Simulation summary

formula, case, functional, remark, result
As substituting for Si at the coincidence interface of tetragonal MoSi2(110) with Ti-terminated TiN(111), "Γ = 1/0.71 atoms/nm², 4:9 interface supercell, twisted by 0.1°, TiN lattice strained 0.9% and 0.6%", r2SCAN, "not checked against measurements; an idealized interface, with no sites tried inside the TiN; the conductor would break within itself first", "free-surface segregation energy E_seg^FS (solute on the TiN fracture surface, referenced to a substitutional site in bulk MoSi2, negative if bound) -2.11 eV"
S substituting for Mo at the coincidence interface of tetragonal MoSi2(110) with bcc Ta(110), "interfacial solute density of one atom per 1.06 nm², 3:7 surface cells in coincidence at 24.7°, tantalum layer strained by 1.4% and -3.1%", r2SCAN, "not checked against measurements; an idealized interface, with no sites tried inside the Ta; the conductor would break within itself first", free-surface segregation energy from a substitutional site in bulk MoSi2 (negative if bound) (solute on the Ta fracture surface) -7.95 eV
P substituting for Mo at the coincidence interface of tetragonal MoSi2(110) with Ta-terminated WC-type TaN(0001), "Γ = 1/0.71 atoms/nm², 4:9 interface supercell, twisted by 0.1°, TaN lattice strained 2.8% and 2.5%", r2SCAN, "not checked against measurements; an idealized interface, with no sites tried inside the TaN; the host has moments that may be an artifact; the conductor would break within itself first", "free-surface segregation energy E_seg^FS (solute on the TaN fracture surface, referenced to a substitutional site in bulk MoSi2, negative if bound) -7.14 eV"